| Formula | Space group | Case | Functional | Remark | Result |
|---|---|---|---|---|---|
| 2H-AlN | - | Sc_Al-H_i associate, charge 0, spin 1/2, about Cs symmetry, nucleus: N with 4 Al at 1.89 to 1.93 Å and 1 H at 2.09 Å, 2.09 Å from the atom with the most spin, mean of 2 alike | PBEsol on HSE06 geometries | this charge is never the stable one | a_iso(¹⁴N) 9.95 MHz; ¹⁴N dipolar HFCC A_dip (A∥ = A_iso + 2A_dip) 3.58 MHz; e²Qq/h (¹⁴N) 0.24 MHz; spin-up minus spin-down electron count in the atom's Voronoi cell 0.067 electrons |
| wurtzite GaN | P63mc | Be on Ga's site next to a vacancy of Ga, charge -1, spin 3/2, about C1 symmetry, nucleus: N with 1 Be at 1.76 Å and 2 Ga at 1.93 Å, with the most spin | r²SCAN on HSE06 geometries | in a test radical the isotropic part was over 25% off the all-electron value | a_iso(¹⁴N) 18.8 MHz; ¹⁴N dipolar HFCC A_dip (A∥ = A_iso + 2A_dip) 12.8 MHz |
| h-BN | P63/mmc | Be on B's site, at the measured lattice, charge 0, spin 1/2, about C2v symmetry, nucleus: N with 3 B at 1.44 to 1.45 Å, 4.24 Å from the atom with the most spin | DD-PBE0 on HSE06 geometries | - | a_iso(¹⁴N) 1.86 MHz; ¹⁴N dipolar HFCC A_dip (A∥ = A_iso + 2A_dip) 2.18 MHz; e²Qq/h (¹⁴N) 0.24 MHz; spin-up minus spin-down electron count in the atom's Voronoi cell 0.041 electrons |
| baddeleyite (O2Zr) | - | La_Zr-N_O associate, charge +3, spin 1/2, on the O site with 3 Zr at a mean 2.09 Å, about C1 symmetry, nucleus: N with 2 O at 1.34 to 1.36 Å, 2 Zr at 2.54 to 2.58 Å and 1 La at 3.00 Å, part of the defect and with the most spin | DD-PBE0 on HSE06 geometries | - | a_iso(¹⁴N) 39.1 MHz; ¹⁴N dipolar HFCC A_dip (A∥ = A_iso + 2A_dip) 40.3 MHz; e²Qq/h (¹⁴N) 4.87 MHz; spin-up minus spin-down electron count in the atom's Voronoi cell 0.650 electrons |